CoCs2O6Te [C2/m] / r2SCAN+U / hole mass parallel to the c-axis 2.9 m0 / hole eff. mass (a direction) 24 m0 / b-axis hole effective mass 28 m0
As2O4Sn [P2_1/c] / r²SCAN / n-type DOS effective mass 1.7 m0 / electron effective density of states (Nc) at 300 K 5.5e+19 cm⁻³ / energy separation to the next conduction band 0.00 eV / hole effective mass m_h* 1.1 m0 / hole density-of-states effective mass 2.8 m0 / valence band effective density of states N_v at 300 K 1.2e+20 cm⁻³